Computed values

compound; case; functional; vertical distance from the sheet midplane [Å]; net Bader charge of Sc [e]; Sc magnetic moment (Hirshfeld) [Bohr magnetons]; total spin moment of the cell [Bohr magnetons]; r_min(Sc–C) [Å]; E_def(sheet) [eV]
one Sc atom on a suspended graphene membrane with a four-atom pore made by removing one C and the three atoms bonded to it; at the transition state for passing through; r2SCAN+rVV10; 0.67; 1.49; 0.79; 1; 2.30; 0.42